Simulation summary

* BaIn3Zn (I4mm): DFT-PBEsol volume per atom 26.5 A^3/atom